## silanol-terminated SiO2 (α-cristobalite, (101) face) with 4.9 single ≡Si–OH sites per nm², adsorbed product of the step O-SiHCl2* + H2O → O-SiHCl(OH)* + HCl (earlier: SiHCl3 binds at O-H and loses Cl as HCl), coverage = 0.61/nm2
r2SCAN on r2SCAN+rVV10 geometries results
remark: the product may have lower forms
ΔVL on adsorption with respect to the adsorbate-free substrate: 0.02 eV

## non-crystalline InGaZnO4 formed by cooling at 3 kelvin per picosecond, In atom (bonded to 4 O and 1 H; to 4 O without the defect; 1.85 Å from the defect) at an O vacancy holding one H (charge -1; as H on metal; the missing O was bonded to 2 Ga and 1 Zn; nearest metals Zn at 1.4 Å, Ga at 1.4 Å, Ga at 2.0 Å, Zn at 3.4 Å and Zn at 3.7 Å)
LAK on r2SCAN geometries results
remark: such values missed their lab check, which had only other elements; a learned potential made the glass; it may ionize in a larger cell; metals trap two of the electrons, and in HSE06 such forms are almost never as stable as charge +1
C_Q (e²qQ/h) of ¹¹⁵In: 302 MHz